Simulation summary

With PBEsol, we obtain for Ga₂SnGeS₆ (Fdd2) an E_f of -0.5 eV atom⁻¹.